Computed values

Crystal & System & Functional & Remark & Core-level C 1s binding-energy shift (relative to C bonded to 3 H and C in gaseous hexyne) [eV] \\
\hline
α-cristobalite SiO2(101) with 2.4 OSiMe3 and 2.4 OH per nm² & C atom (in a molecule with no bond to the surface; bonded to 3 H and C; one of 2 alike) of intact adsorbed 3-hexyne, coverage 0.61 per nm² & HSE06 ΔSCF on r2SCAN+rVV10 geometries & not checked against measurements; one of several forms of this termination; at best metastable, as a reacted form is lower & -1.10 \\